Computed values

## orthorhombic ordered In0.25Ga0.75As (Amm2)
HSE results
calculated band gap: 0.73 eV
experiment: In0.25Ga0.75As (alloy, F-43m): band gap 1.18 eV (film, strained on GaAs, optical measurement)